Simulation summary

BLYP+D3(BJ) gives cubic BaPbAlBiO6 in F-43m, #216 a formation energy of -2.06 eV/atom. r2SCAN+rVV10 predicts that orthorhombic CrOCl in Pmmn, #59 has a net magnetic moment of 1.00 μB/atom.